HfSSe on HfSe₂ with the Se plane at the interface (Se-Hf-S upward), AbC BcA stacking, sites labeled bottom to top, uppercase for anions and lowercase for cations, strained to the same lattice parameter; optB86b-vdW (remark: not checked against measurements; sensitive to the choice of valence shells); E − E(AbC AbC) 30.00 meV per unit cell; interlayer spacing d (between the facing atomic planes) 3.197 angstrom